Computed values

| formula | symmetry | theory | result |
|---|---|---|---|
| S₄Se₂W₃ | P3m1 | r2SCAN+rVV10 | hole effective mass in the ab plane 0.60 mₑ; m_h* (∥ c) 2.7 mₑ |
| O₁₄P₄Sn₃ | P1̄ | r2SCAN+rVV10 | hole effective mass at 14° from the c axis 1.7 mₑ; effective mass of holes in a direction inclined at 10° to [110] 3.8 mₑ; effective mass of holes in a direction inclined at 21° to [11̄0] 9.5 mₑ |
| MgSO3 | P21/c | DFT (r2SCAN) | valence-band hole effective mass at an angle of 2° to the reciprocal axis c* 1.8 mₑ; hole effective mass at 2° from the a axis 5.1 mₑ; effective hole mass parallel to b 30 mₑ |
| Li₂Pb₂WO₆ (lithium lead tungsten oxide) | P3̄ | r2SCAN+rVV10 | hole effective mass in the ab plane 1.1 mₑ; m_h* (∥ c) 1.6 mₑ |
| C₇H₄Ag₂O₆S | P1̄ | r2SCAN+rVV10 | effective mass of holes in a direction inclined at 16° to [111̄] 2.6 mₑ; effective mass of holes in a direction inclined at 10° to [101] 5.4 mₑ; effective mass of holes in a direction inclined at 16° to [11̄0] 13 mₑ |
| AlVMoO₆ (aluminum vanadium molybdenum oxide) | P4₂nm | r2SCAN+U | hole effective mass in the ab plane 10 mₑ; m_h* (∥ c) 9.0 mₑ |
| Cm₃SbO₇ | Cmcm | DFT (r2SCAN) | hole effective mass along the a axis 5.5 mₑ; effective hole mass parallel to b 10 mₑ; m_h* (∥ c) 21 mₑ |
| Ag₂GeS₄Sr | Pmn2₁ | r2SCAN+rVV10 | effective hole mass parallel to b 0.45 mₑ; hole effective mass along the a axis 1.8 mₑ; m_h* (∥ c) 2.2 mₑ |
| FrTlI₂ (francium thallium iodide) | R3̄m | r2SCAN+rVV10 | hole effective mass in the ab plane 1.7 mₑ; m_h* (∥ c) 2.6 mₑ |
| SrMg₃Cl₈ (strontium magnesium chloride) | R3̄m | r2SCAN+rVV10 | hole effective mass in the ab plane 2.3 mₑ; m_h* (∥ c) 5.9 mₑ |
| K2Zr(OH)6 | R-3 | DFT (r2SCAN) | hole effective mass in the ab plane 11 mₑ; m_h* (∥ c) 5.6 mₑ |
| Na₃AlAs₂ (sodium aluminum arsenide) | Ibam | DFT (r2SCAN) | m_h* (∥ c) 0.64 mₑ; hole effective mass along the a axis 2.7 mₑ; effective hole mass parallel to b 2.9 mₑ |